Simulation summary

aqueous oxidation of the Si-Si bond of Si(OSiH3)3-SiH3 (a cluster model of silicon under its native oxide) by peracetic acid, 3 further explicit waters, etchant at 1 mol/L, multistep oxidation by r2SCAN-D4/SMD//B3LYP-D4 (remark: this method missed its lab check) => Gibbs free energy barrier at 25 °C (largest rise from the reactants or any preceding minimum) 65.4 kJ/mol, base-10 logarithm of the per-bond Eyring rate in s⁻¹ at 25 °C and an etchant concentration of 1 mol L⁻¹ 1.3
aqueous cleavage of the Si-O bond of Si(CH3)-O at a corner of the cage Si4O6, whose other corners bear H (a cluster model of a low-k organosilicate) by acid hydrolysis with H3O⁺, 3 further explicit waters, etchant at 1 mol/L, direct path with no adduct by LC-ωPBE-D3(BJ)/SMD//B3LYP-D4 (remark: this method missed its lab check; probably too high, as the hydronium must stay beside the bond) => Gibbs free energy barrier at 25 °C (largest rise from the reactants or any preceding minimum) 76.6 kJ/mol, base-10 logarithm of the per-bond Eyring rate in s⁻¹ at 25 °C and an etchant concentration of 1 mol L⁻¹ -0.6